Simulation summary

Sn2BiNaO6 (space group R3, rhombohedral), Sb_Sn (site 2 of 2), 1 in 6 by GGA-PBEsol (remark: doubtful) -> substitution energy 1.34 eV
MgSiN2 (space group R-3m, rhombohedral), Au_Mg, 1 in 7 by PET-OMat-S (machine-learned potential) -> substitution energy 6.53 eV
CsCl-type LaZn (space group Pm-3m), Al substituting for Zn, 1 in 16 by GGA-PBE -> substitution energy -0.09 eV
Ta2WTiSi4 (space group Pmm2), Mo substituting for Ta (next to 6 Si, 2 Ta and 4 W), 1 in 8 by GGA-PBE -> substitution energy -0.06 eV